the reaction Ru(dmbd)(CO)3(g) + 6 AlH3(N(CH3)3)(g) → RuAl6(s) + dmbd(g) + 6 N(CH3)3(g) + 3 CO(g) + 9 H2(g), dmbd: 2,3-dimethylbutadiene | rev-vdW-DF2 (remark: this method missed its lab check, putting depositions too far uphill) | reaction energy without zero-point or thermal corrections: 0.76 eV | ΔrG at 200 °C, pi = 1 bar for every gas: -6.96 eV | ΔrG at 300 °C, pi = 1 bar for every gas: -8.44 eV | ΔrG at 400 °C, pi = 1 bar for every gas: -9.94 eV
Si-terminated C49-TiSi₂(021) slab (cell edges a < c < b) with adsorbed SiH₂I | rev-vdW-DF2 | shortest bond from adsorbate Si to surface Si: 2.30 Å | shortest Si-Ti distance (adsorbate Si, surface Ti): 2.88 Å | shortest H-Ti distance (adsorbate H, surface Ti): 1.98 Å | maximum Si-H bond length within the adsorbate: 1.56 Å | d(Si–I) in the adsorbate: 2.47 Å
H-terminated Si(111) with one H per top-layer Si atom, etch step (*Si)GeH2F + HF(g) → *SiH + GeH2F2(g) (HF breaking the last Ge-Si back bond), lateral cell area of 1.15 nm² | r2SCAN+rVV10 (remark: not checked against measurements) | ΔE_ads before reaction (negative if bound): -0.42 eV | ΔE (separated reactants → separated products): -0.21 eV | reaction energy from the separated reactants to the adsorbed products, before desorption: -0.33 eV | desorption energy (E_des) of the gas-phase product: 0.12 eV
a-InGaZnO₄ obtained at a quenching rate of 270 K ps⁻¹, In atom (bonded to 5 O; 3.71 Å from the defect) at interstitial H (charge +1; as a hydroxyl; nearest metals Zn at 2.5 Å, Ga at 2.6 Å, In at 2.6 Å, Zn at 2.9 Å and In at 3.1 Å) | r²SCAN (remark: such values missed their lab check, which had only other elements; a learned potential made the glass) | indium-115 quadrupolar coupling C_Q: 221 MHz | ηQ: 0.62
chlorine substituted for aluminum at the coincidence interface of RhAl(110) and oxygen-terminated alpha-quartz SiO₂(0001), 1 solute per 1.25 nm², 10:6 surface unit cell match, twist angle 0°, SiO₂ strain 0.9% and -1.1% | RPBE (remark: the same calculation in r2SCAN missed its lab check; an idealized interface, with no sites tried inside the SiO2; the partner has distorted; a lower structure may exist; a lower, rearranged form isn't counted; the conductor would break within itself first; the fracture surfaces are metastable; the bare oxygen-rich face may have a lower form) | Δ(2γ_int) per solute atom in the Rice-Wang model, solute on the RhAl fracture surface (negative = embrittling): -3.95 eV
K single atom + V_S(top) + V_S(bottom), nearest pair, in free-standing 1T-PtS₂ monolayer | rev-vdW-DF2 on r2SCAN+rVV10 geometries (remark: the same calculation in r2SCAN+rVV10 missed its lab check; the empty opening is metastable) | maximum binding energy over all sites, relative to the free atom (positive = bound): 3.01 eV | ΔETS for atom permeation, referenced to the gas-phase atom: 0.69 eV | energy relative to an adatom on the pristine sheet at its deepest site: -1.00 eV | energy change from an adatom on the pristine sheet to the transition state for crossing the sheet: 2.69 eV
amorphous In-Ga-Zn oxide (In:Ga:Zn = 2:1:3), In atom (bonded to 7 O; to 6 O without the defect; 3.48 Å from the defect) at an O vacancy holding one H (charge -1; as H on metal; the missing O was bonded to 1 In and 2 Zn; nearest metals Zn at 1.9 Å, Zn at 2.2 Å, In at 2.4 Å, In at 2.8 Å and Zn at 3.1 Å) | LAK on r2SCAN geometries (remark: such values missed their lab check, which had only other elements; a learned potential made the glass; it may ionize in a larger cell; metals trap two of the electrons, and in HSE06 such forms are almost never as stable as charge +1) | indium-115 quadrupolar coupling C_Q: 196 MHz
(110) surface of molybdenum with a 2×1 superstructure of oxygen in threefold hollows at half-monolayer coverage, C atom (bonded to 3 H and O; C-O 1.40 Å; one of 2 alike) of intact adsorbed Hf(OMe)4, surface coverage 0.89 nm⁻² | r2SCAN ΔSCF on r2SCAN+rVV10 geometries (remark: not checked against measurements; the hole is probably overscreened in this small cell) | core-level C 1s binding-energy shift (relative to C bonded to 3 H and O in gaseous Hf(OMe)4, after adding the adsorbate-free surface's work function): -0.45 eV | final-state (screening) part of the C 1s shift (relative to C bonded to 3 H and O in gaseous Hf(OMe)4, after adding the adsorbate-free surface's work function): -1.33 eV
polar orthorhombic (Pca21) Hf0.5Zr0.5O2 with Gd on 12.5% of the cation sites and Ta on 12.5% of the cation sites, stress-free, one quasi-random Hf12Zr12Gd4Ta4O64 cell | r2SCAN+rVV10 | effective coordination number of Gd: 6.7 | average bond length of Gd: 2.286 Å | effective coordination number of Hf: 6.7 | average bond length of Hf: 2.135 Å | effective coordination number of Zr: 6.7 | average bond length of Zr: 2.147 Å
one F atom replacing one O atom in amorphous In-Ga-Zn oxide (In:Ga:Zn atomic ratio 2:3:1), O site, first coordination shell in the undefected structure: 2 Ga (1.84, 1.87 Å) + 1 In (2.07 Å) | r²SCAN (remark: a learned potential made the glass; not checked against measurements; one site in one model; in a larger cell the conduction band may take its electrons; includes a lasting rearrangement of the glass) | Ec − ε(1+/1-): -0.76 eV
BaTiO₃ (perovskite, 8 f.u. cell, 1 Zr in place of Ti), space group R3m, zero stress, pseudocubic axes with a ≤ b ≤ c | LDA (remark: not checked against measurements) | lattice parameter along the a axis: 3.978 Å | b: 3.978 Å | unit-cell edge length c: 3.978 Å | V/Z: 62.95 Å³ | average cation–anion–cation bond angle between linked octahedra: 173.8 degrees | maximum deviation of the cell angles from 90°: 0.1 degrees
a 2-atom Co cluster on chlorinated monoclinic HfO2(-111), with 2.3 terminal Cl and 6.9 bridging Cl per nm², lowest form found, including any reaction with the surface | rev-vdW-DF2 (remark: the same calculation in r2SCAN+rVV10 missed its lab check; it reacts with the surface, and a lower structure may well be missing) | energy gain per atom on clustering of isolated adatoms (positive if clustering is favorable): 0.93 eV | per-atom energy with the bulk metal as zero: 1.92 eV | E_bind per atom, free-atom reference (positive = stable): 3.25 eV
the gas-phase reaction SiH3(NiPr2) → SiH3 + NiPr2 | a collision-limit estimate on ωB97M(2)//PBE0-D3(BJ) (remark: not checked against measurements) | upper limit of log10 k∞ (k∞ in s⁻¹) at 200 °C: -22.1 | upper limit of log10 k∞ (k∞ in s⁻¹) at 300 °C: -14.9 | upper limit of log10 k∞ (k∞ in s⁻¹) at 400 °C: -9.9
clean germanium (100) surface with buckled Ge-Ge dimers and p(2×2) periodicity, etch step (*Ge)2(*GeF)GeF → the surface without it + GeF2(g) (GeF2 leaving, with its neighbour's F; once the site has reacted with 1 F2), lateral cell area of 1.28 nm² | HSE06-D3(BJ)//r2SCAN+rVV10 (remark: r2SCAN+rVV10 missed its lab check on desorption; for the first to leave a perfect terrace) | net reaction energy after product desorption: 3.44 eV | desorption energy (E_des) of the gas-phase product: 1.09 eV
cubic cobalt metal (Fm-3m), interstitial O-O pair, cell with 108 lattice sites, solute–solute distance 3.66 Å, 1 bridging host atom, both O atoms 6-fold coordinated to Co | RPBE on rescaled r2SCAN geometries (remark: not checked against measurements) | pair binding energy (positive when binding is favorable): -0.100 eV
non-crystalline In–Ga–Zn oxide with [In]:[Ga]:[Zn] = 2:1:1, O atom (bonded to 1 In, 1 Ga and 1 Zn; to 2 Ga and 1 Zn without the defect; 1.77 Å from the defect) at an O vacancy (charge +2; the missing O was bonded to 2 In and 2 Ga; nearest metals In at 2.2 Å, In at 2.5 Å, Ga at 2.5 Å, Ga at 2.6 Å and In at 3.0 Å) | r²SCAN (remark: such values missed their lab check; a learned potential made the glass; includes a lasting rearrangement of the glass) | ¹⁷O quadrupole coupling constant (C_Q): -4.64 MHz | ηQ: 0.71
bare anatase TiO₂(101) slab, ordered monolayer of the phosphonic acid C10H6F17O3P (R-PO(OH)2 → RPO3H* + H*, R = 1H,1H,2H,2H-perfluorodecyl, H* on a surface anion) | rev-vdW-DF2 (remark: this kind of calculation missed its lab check) | most stable coverage by energy per molecule (among 2.07, 2.58 and 3.45): 2.58 molecules/nm²
unmodified silver (111), ordered monolayer of the phosphonic acid C18H39O3P (R-PO(OH)2 → RPO3H* + ½ H2, R = octadecyl), grafting density 3.97 molecules/nm², 2 per simulation cell | optB88-vdW on rev-vdW-DF2 geometries (remark: this kind of calculation missed its lab check; such changes were mostly too negative; noisy by about 0.05 eV) | overlayer-induced change in work function ΔW: -0.57 eV
alpha-quartz silicon dioxide, Sb(Si) defect, net magnetization 0 μB (q = +1), 1 μB (q = 0) | r²SCAN (remark: other motions may carry the capture; one vibration describes it poorly; such barriers missed their lab check, and real ones can be far lower) | Eb (Marcus), electron capture, q = +1: 0.66 eV
bare Ru(0001) slab, reaction Ru(acac)2(CO)2 → Ru(acac)2(CO)* + CO* (Ru(acac)2(CO)2 = bis(acetylacetonato)dicarbonylruthenium), lateral cell area: 1.57 nm² | optB88-vdW//r2SCAN+rVV10 (remark: not checked against measurements) | reaction energy from the separated reactants to the adsorbed products, with the surface annealed: -3.33 eV
alpha-Al2O3 (R-3c), Ga on Al's site, neutral, 1e20 defects/cm³ | PBEsol (partly with r2SCAN force constants) + T-matrix and Boltzmann transport (remark: the same calculation in r2SCAN missed its lab check) | κL (⊥ c, 300 K): 31.2 W/m·K | c-axis lattice thermal conductivity κL at 300 K: 31.2 W/m·K
Ge dangling bond (backed by two Si and one Ge) with added H near the interface of SiO2 on relaxed Si0.25Ge0.75(001), within Si₀.₂₅Ge₀.₇₅, 0.9 Å from interface no. 1 | HISS (remark: one site in one model; a lower structure may be missing; the same calculation in HSE06 missed its lab check) | passivation energy ΔE_pass w.r.t. molecular H₂ at EF − E_VBM = Eg/2 in Si₀.₂₅Ge₀.₇₅ (< 0 if exothermic): -1.00 eV
neutral Cl atom interacting with a neutral Tc atom in vacuum, state: lowest found, energy reference: free atoms | scalar-relativistic PBE0 (remark: not checked against measurements) | interatomic potential at 0.25 Å: 7898.1 eV | interatomic potential at 0.3 Å: 5211.2 eV | interatomic potential at 0.35 Å: 3631.9 eV | interatomic potential at 0.4 Å: 2544.0 eV | interatomic potential at 0.45 Å: 1813.0 eV | interatomic potential at 0.5 Å: 1331.1 eV
CH₃CHCH(ads) → CH₃CCH(ads) + H(ads) on Al-terminated γ-TiAl(110) | rev-vdW-DF2 (remark: not checked against measurements) | ΔE_rxn (species adsorbed separately): -0.63 eV